{"compound": "hafnium(IV) silicate (HfSiO4)", "space_group": "I41/amd, tetragonal", "system": "migration of the bromine interstitial, path: the lowest for long-range travel along one line, charge +1", "method": "r2SCAN", "remark": "a rival form or path lies close; not checked against measurements", "migration barrier at a hydrostatic volume change of -1.5% [eV]": 0.333, "migration barrier at a hydrostatic volume change of +1.5% [eV]": 0.178, "migration barrier at -2% biaxial strain in the (001) plane [eV]": 0.548, "migration barrier at +2% biaxial strain in the (001) plane [eV]": 0.039, "migration barrier at -1% strain under uniaxial stress along [100] in the most favourable orientation [eV]": 0.240, "migration barrier at +1% strain under uniaxial stress along [100] in the most favourable orientation [eV]": 0.121}
{"compound": "Au", "space_group": "Fm-3m", "system": "Mg migration by the vacancy mechanism, path: the lowest for long-range travel, on Au's site, paired with a vacancy of Au", "method": "PBEsol", "remark": "a rival form or path lies close; this method missed its lab check", "migration barrier at a hydrostatic volume change of -1.5% [eV]": 0.687, "migration barrier at a hydrostatic volume change of +1.5% [eV]": 0.580, "migration barrier at -2% biaxial strain in the (111) plane in the most favourable orientation [eV]": 0.682, "migration barrier at +2% biaxial strain in the (111) plane in the most favourable orientation [eV]": 0.579, "migration barrier at -1% strain under uniaxial stress along [100] in the most favourable orientation [eV]": 0.607, "migration barrier at +1% strain under uniaxial stress along [100] in the most favourable orientation [eV]": 0.576}
{"compound": "cubic Sc2O3", "space_group": "Ia-3", "system": "Zr migration by the vacancy mechanism, path: the lowest for long-range travel, on Sc's site, paired with a vacancy of Sc, charge -2", "method": "r2SCAN", "remark": "a rival form or path lies close; not checked against measurements", "migration barrier at a hydrostatic volume change of -1.5% [eV]": 2.842, "migration barrier at a hydrostatic volume change of +1.5% [eV]": 2.992, "migration barrier at -2% biaxial strain in the (001) plane in the most favourable orientation [eV]": 2.530, "migration barrier at +2% biaxial strain in the (001) plane in the most favourable orientation [eV]": 2.708, "migration barrier at -1% strain under uniaxial stress along [110] in the most favourable orientation [eV]": 2.828, "migration barrier at +1% strain under uniaxial stress along [110] in the most favourable orientation [eV]": 2.878}
{"compound": "Si2N2O", "space_group": "Cmc21", "system": "Ca migration by the interstitial mechanism, path: the lowest for long-range travel along one line, charge +2", "method": "r2SCAN", "remark": "not checked against measurements", "migration barrier at a hydrostatic volume change of -1.5% [eV]": 1.054, "migration barrier at a hydrostatic volume change of +1.5% [eV]": 0.985, "migration barrier at -2% biaxial strain in the (001) plane [eV]": 1.076, "migration barrier at +2% biaxial strain in the (001) plane [eV]": 0.949, "migration barrier at -1% strain under uniaxial stress along [100] [eV]": 0.998, "migration barrier at +1% strain under uniaxial stress along [100] [eV]": 1.048}
{"compound": "cubic Y2O3", "space_group": "Ia-3", "system": "As migration by the interstitial mechanism, path: the lowest for long-range travel, charge +3", "method": "r2SCAN", "remark": "not checked against measurements", "migration barrier at a hydrostatic volume change of -1.5% [eV]": 2.098, "migration barrier at a hydrostatic volume change of +1.5% [eV]": 1.913, "migration barrier at -2% biaxial strain in the (001) plane in the most favourable orientation [eV]": 2.034, "migration barrier at +2% biaxial strain in the (001) plane in the most favourable orientation [eV]": 1.726, "migration barrier at -1% strain under uniaxial stress along [110] in the most favourable orientation [eV]": 1.986, "migration barrier at +1% strain under uniaxial stress along [110] in the most favourable orientation [eV]": 1.928}
{"compound": "carbon (C)", "space_group": "Fd-3m, cubic", "system": "carbon-vacancy-assisted migration of carbon-site sulfur, path: the lowest for long-range travel, charge 0", "method": "r2SCAN", "remark": "a rival form or path lies close; this method missed its lab check", "migration barrier at a hydrostatic volume change of -1.5% [eV]": 8.110, "migration barrier at a hydrostatic volume change of +1.5% [eV]": 7.673, "migration barrier at -2% biaxial strain in the (001) plane in the most favourable orientation [eV]": 7.757, "migration barrier at +2% biaxial strain in the (001) plane in the most favourable orientation [eV]": 6.997, "migration barrier at -1% strain under uniaxial stress along [110] in the most favourable orientation [eV]": 7.793, "migration barrier at +1% strain under uniaxial stress along [110] in the most favourable orientation [eV]": 7.760}
{"compound": "zircon (ZrSiO4)", "system": "migration of the arsenic interstitial, path: the lowest for long-range travel along one line, charge +3", "method": "r2SCAN", "remark": "a rival form or path lies close; not checked against measurements", "migration barrier at a hydrostatic volume change of -1.5% [eV]": 1.315, "migration barrier at a hydrostatic volume change of +1.5% [eV]": 1.333, "migration barrier at -2% biaxial strain in the (001) plane [eV]": 1.227, "migration barrier at +2% biaxial strain in the (001) plane [eV]": 1.385, "migration barrier at -1% strain under uniaxial stress along [100] [eV]": 1.284, "migration barrier at +1% strain under uniaxial stress along [100] [eV]": 1.328}
{"compound": "calcium difluoride (CaF2)", "space_group": "Fm-3m, cubic", "system": "migration of the platinum interstitial, path: the lowest for long-range travel, charge 0", "method": "r2SCAN", "remark": "a rival form or path lies close; not checked against measurements", "migration barrier at a hydrostatic volume change of -1.5% [eV]": 0.781, "migration barrier at a hydrostatic volume change of +1.5% [eV]": 0.797, "migration barrier at +2% biaxial strain in the (001) plane in the most favourable orientation [eV]": 0.782, "migration barrier at -1% strain under uniaxial stress along [110] in the most favourable orientation [eV]": 0.843, "migration barrier at +1% strain under uniaxial stress along [110] in the most favourable orientation [eV]": 0.858}
{"compound": "α-quartz GeO2", "space_group": "P3121", "system": "Sb migration by the interstitial mechanism, path: the lowest for long-range travel along one line, charge +3", "method": "r2SCAN", "remark": "a rival form or path lies close; not checked against measurements", "migration barrier at a hydrostatic volume change of -1.5% [eV]": 0.879, "migration barrier at a hydrostatic volume change of +1.5% [eV]": 0.850, "migration barrier at -2% biaxial strain in the (001) plane [eV]": 0.923, "migration barrier at +2% biaxial strain in the (001) plane [eV]": 0.809, "migration barrier at -1% strain under uniaxial stress along [100] in the most favourable orientation [eV]": 0.920, "migration barrier at +1% strain under uniaxial stress along [100] in the most favourable orientation [eV]": 0.866}